Calculated properties

Formula, System, Theory, Remark, Result
(110) NiF2, "reaction Ni* + 2 F* + PMe3(g) → Ni vacancy + NiF2(PMe3)(g) at a top Ni atom (originally bonded to 5 F), surface area of 1.20 nm² per cell", ωB97M-V//r2SCAN+rVV10, not checked against measurements; a structure isn't fully relaxed; another spin state is close in energy, overall reaction energy per atom removed 4.39 eV
the reaction Co(acac)3(g) + 2 SiH2I2(g) → CoSi2(s) + 3 CH3CCH(g) + 6 CO(g) + 9/2 H2(g) + 4 HI(g), acac: acetylacetonate, r2SCAN+rVV10//rev-vdW-DF2, "this method missed its lab check, putting depositions too far uphill", electronic reaction energy 17.85 eV; reaction free energy with each gas at 1 bar (200 °C) 5.78 eV; reaction free energy with each gas at 1 bar (300 °C) 3.65 eV; reaction free energy with each gas at 1 bar (400 °C) 1.52 eV